Calculated properties

* gas-phase ion-pair formation e⁻ + AsMe2(OtBu) → AsMe(OtBu)⁺ + CH3⁻ + e⁻: r2SCAN-D4//ωB97X-D3(BJ) (remark: not checked against measurements) 0 K thermochemical limit for the reaction 9.60 eV